Computed values

* zirconium gallium silicide (ZrGaSi) (space group Cmcm): r2SCAN average QTAIM charge of Zr 1.38 e, average QTAIM charge of Ga -0.39 e, average QTAIM charge of Si -0.99 e
* radium thorium phosphide (RaThP₂) (space group R3̄m): r2SCAN+rVV10 average Bader volume per Ra atom 31.9 Å³, average Bader volume per Th atom 23.1 Å³, average Bader volume per P atom 34.3 Å³